First-principles data

Crystal & Space group & Method & Remark & Top optical phonon [cm⁻¹] \\
\hline
NbTaHfC3 & I4mm & MACE-MPA-0 (machine-learned potential) & without LO-TO splitting & 632 \\
NiRuSi4 & P4/mmm & DFT-PBEsol & without LO-TO splitting & 394 \\
Mo2WSi6 & C222 & PET-OMAD-S (machine-learned potential) & without LO-TO splitting & 409 \\
PtIrGe2 & Pmc21 & PET-MAD-S 1.6 (machine-learned potential) & without LO-TO splitting & 248 \\
GaIn4Sb5 & R3m & DFT-PBEsol & without LO-TO splitting & 203 \\
PdCo2Fe3 & Cmmm & MACE-MPA-0 (machine-learned potential) & doubtful: it relaxed to a cell whose proportions differ from the given one's by over 8%; without LO-TO splitting & 275 \\
W3TaTi2 & P3m1 & DFT-PBEsol & without LO-TO splitting & 292 \\
Sn8CdAu & C222 & MACE-MPA-0 (machine-learned potential) & without LO-TO splitting & 124 \\